DFT results

Compound; Symmetry; Theory; Remark; Result
CrCeBa3S6; R-3c, No. 167; r2SCAN+rVV10; -; calculated least direct gap 0.28 eV
GdPSe2S2; P-1, No. 2; DFT-HSE06; -; calculated least direct gap 2.20 eV
C24H18Cl2N2PdS2; P-1, No. 2; r2SCAN+rVV10; -; calculated least direct gap 1.39 eV
C24H28LiN8PrS4; I-4, No. 82; DFT-HSE06; 4f levels left out; calculated least direct gap 3.34 eV
double perovskite barium zinc tungstate; -; DFT-HSE06; -; "calculated least direct gap 4.56 eV; calculated band gap with spin-orbit coupling 4.46 eV; calculated least direct gap with spin-orbit coupling 4.54 eV"
BeMgSi2P4; I-4, No. 82; GW (G0W0@r2SCAN); -; "calculated least direct gap 2.23 eV; quasiparticle weight at valence top 0.77; quasiparticle weight at conduction bottom 0.80"
CuSm2RbS4; Cmcm, No. 63; DFT-HSE06; 4f levels left out; calculated least direct gap 1.97 eV
paramontroseite vanadium(IV) oxide; -; r2SCAN+U; -; calculated least direct gap 1.12 eV